monoclinic Mo2SeTe3 [#10], sheet, 4 ML
functional: WC
calculated lowest direct bandgap: 0.976 eV

monoclinic Hf3S2Se8Zr2 [#8], sheet, 2 ML
functional: HSE06+D3(BJ)
calculated lowest direct bandgap: 1.324 eV
mh* (harmonic average over directions): 0.208 mₑ